Simulation summary

| Compound | System | Functional | Remark | Relative energy at path length s = 0.12 Å (initial state taken as zero) [meV per 4-atom cell] | Relative energy at path length s = 0.23 Å (initial state taken as zero) [meV per 4-atom cell] | Relative energy at path length s = 0.37 Å (initial state taken as zero) [meV per 4-atom cell] | Relative energy at path length s = 0.47 Å (initial state taken as zero) [meV per 4-atom cell] | Relative energy at path length s = 0.59 Å (initial state taken as zero) [meV per 4-atom cell] | Relative energy at path length s = 0.73 Å (initial state taken as zero) [meV per 4-atom cell] |
|---|---|---|---|---|---|---|---|---|---|
| an SnS-type monolayer of SnSiTe2 (Si and Te above, Sn and Te below) | uniform polarization reversal at fixed lattice, s is the path length over all atoms | r2SCAN+rVV10 | not checked against measurements | 20.9 | 65.1 | 134.7 | 168.3 | 184.0 | 160.0 |